Q: What does GGA-PBE give for Hg3CdTe4 (mercury cadmium telluride) (space group P-43m, cubic)?
A: The D_calc is 6.94 g/cm³, the cohesive energy of the solid is 1.61 eV atom⁻¹ and the total density of states (TDOS) at E_F is 0.01 per eV per atom.

Task: estimate the r2SCAN+rVV10 result for Ba2Cu2ThTe5 (barium copper thorium telluride) (space group Cm, monoclinic).
Answer: D_calc 6.92 g/cm³ and cohesive energy of the solid 4.39 eV atom⁻¹

Task: estimate the r²SCAN result for alpha-NdIr2Si2.
Answer: D_calc 11.39 g/cm³, energy above the lowest-energy combination of other phases -104 meV per atom and total density of states (TDOS) at E_F 0.40 per eV per atom

Q: What does r²SCAN give for SrAl2S4 (space group I422)?
A: The D_calc is 2.71 g/cm³, the energy above the lowest-energy combination of other phases is 27 meV per atom and the cohesive energy of the solid is 4.65 eV atom⁻¹.

Task: estimate the r²SCAN result for o-ZrRuP.
Answer: D_calc 8.10 g/cm³, energy above the lowest-energy combination of other phases -140 meV per atom, cohesive energy of the solid 6.34 eV atom⁻¹ and total density of states (TDOS) at E_F 0.60 per eV per atom

Q: What does r2SCAN+D4 give for NbVO5 (space group Cm)?
A: The D_calc is 4.08 g/cm³ and the energy above the lowest-energy combination of other phases is 62 meV per atom.

Task: estimate the r²SCAN result for LaCoGa2Ge (lanthanum cobalt gallium germanide) (space group I4mm, tetragonal).
Answer: D_calc 7.24 g/cm³, energy above the lowest-energy combination of other phases 47 meV per atom, cohesive energy of the solid 4.19 eV atom⁻¹ and total density of states (TDOS) at E_F 0.59 per eV per atom

Task: estimate the r²SCAN result for SrCu3Zn2 (space group P6/mmm).
Answer: D_calc 6.81 g/cm³, energy above the lowest-energy combination of other phases 16 meV per atom, cohesive energy of the solid 2.88 eV atom⁻¹ and total density of states (TDOS) at E_F 0.34 per eV per atom

Q: What does r²SCAN give for Nb3NiSi3 (niobium nickel silicide) (space group C2/m, monoclinic)?
A: The D_calc is 6.74 g/cm³, the energy above the lowest-energy combination of other phases is 38 meV per atom, the cohesive energy of the solid is 6.12 eV atom⁻¹ and the total density of states (TDOS) at E_F is 0.24 per eV per atom.

Task: estimate the vdW-DF3-opt2 result for RbAs4O6Br (space group P6/mmm, hexagonal).
Answer: D_calc 4.23 g/cm³ and energy above the lowest-energy combination of other phases -40 meV per atom

Task: estimate the r2SCAN+rVV10 result for KNaS (potassium sodium sulfide) (space group Pnma, orthorhombic).
Answer: D_calc 2.13 g/cm³, energy above the lowest-energy combination of other phases -39 meV per atom and cohesive energy of the solid 3.02 eV atom⁻¹

Task: estimate the DFT-LDA result for LaZn2 (space group Fd-3m).
Answer: D_calc 7.74 g/cm³ and total density of states (TDOS) at E_F 0.44 per eV per atom